DFT results

amorphous SiO2 with 4.1 OH per nm², gain peak (mostly the scissor of CH2 bonded to C and Si) in the infrared difference spectrum (after less before, reacting groups only, field normal to the surface, 20 cm-1 line width) of the step O-H* + O-Si(nPr)Cl2* → (O)2Si(nPr)Cl* + HCl (earlier: Si(nPr)Cl3 binds at O-H and loses Cl as HCl), 1.5 nm² cell by r2SCAN+rVV10 (remark: such values missed their lab check in r2SCAN+rVV10; one small patch, and a learned potential made the glass; the product may have lower forms) → band position (harmonic approximation) 1424 cm⁻¹